Computed values

r2SCAN+rVV10 predicts that a surface Hf atom (bonded to 6 O, and to Cl of the adsorbate; 1.5 Å below the adsorbate-free surface's top heavy atom) beside reacted HCl (split into Cl (on Hf) and H (on O)) on hydroxylated monoclinic HfO2(-111), with 2.3 terminal OH and 2.3 bridging OH per nm² (coverage 0.76 per nm²) (remark: other products may be lower) has a minimum Hf–O bond length of 2.08 angstrom, a longest Hf–O bond length of 2.25 angstrom and a d(Hf–Cl_ads) of 2.48 angstrom.